Q: What does r2SCAN+rVV10 give for tetragonal ordered AuIn0.5Al0.5Se2 in I-4?
A: The states at Fermi level with spin-orbit coupling is 0.004 per eV per atom.

Task: estimate the r2SCAN meta-GGA result for cubic Sc12Fe6Sb in Im-3.
Answer: states at Fermi level with spin-orbit coupling 0.91 per eV per atom

Task: estimate the r2SCAN meta-GGA result for Ba2Ni2Sn2N in C2/m.
Answer: states at Fermi level with spin-orbit coupling 0.43 per eV per atom

Q: What does r2SCAN meta-GGA give for U2Os2Zn in Immm?
A: The states at Fermi level with spin-orbit coupling is 1.44 per eV per atom.